Computed values

Calculations on an O atom (neighbours Ga at 1.90 Å (which has 4 O), Ga at 1.99 Å (4 O), In at 2.19 Å (5 O), In at 2.54 Å (5 O); 2.11 Å from the defect) at an O vacancy (charge +2; the missing O was bonded to 3 In; nearest metals In at 2.3 Å, In at 2.4 Å, In at 2.7 Å, Ga at 3.0 Å and Zn at 3.1 Å) in amorphous In-Ga-Zn-O (In:Ga:Zn = 4:2:3) with r2SCAN with a full core hole (remark: such values missed their lab check; a learned potential made the glass; includes a lasting rearrangement of the glass) yield a ΔE_onset (O K-edge XAS, relative to the same atom without the defect) of -0.69 eV and an E_centroid(with defect) − E_centroid(without defect) for the same atom's O K-edge absorption of -0.08 eV. Calculations on a neutral Rb atom interacting with a neutral Pd atom in vacuum (lowest electronic state found, head-on collision, vs. center-of-mass energy) with scalar-relativistic ωB97M-V (remark: not checked against measurements) yield a distance of closest approach at 1 eV of 2.004 angstrom, a distance of closest approach at 3 eV of 1.854 angstrom, a distance of closest approach at 10 eV of 1.635 angstrom, a distance of closest approach at 30 eV of 1.405 angstrom, a distance of closest approach at 100 eV of 1.139 angstrom and a distance of closest approach at 300 eV of 0.909 angstrom.